DFT results

Within LDA, C2Cl4N3P in Cmcm (-1.5% biaxial strain in the (010) plane) is found to have a volume per atom of 17 Å³/atom.
ordered Hf0.5Zr0.5O2 in P4/nmm was studied in HSE06, where its theoretical smallest direct gap equals 5.130 eV.